DFT results

formula  symmetry  system  theory  mean outward shift of the defect site's first shell of neighbours [Å]  largest shift of a host atom [Å]
Ga8P5As3  P3m1  neutral Ga vacancy (site 2 of 8), 48-atom cell  DFT (r2SCAN)  -0.110  0.136
BaO$_6$Br$_2$  #15  neutral V$_{O}$ (site 1 of 3), 36-atom host supercell  DFT (r2SCAN)  0.027  0.373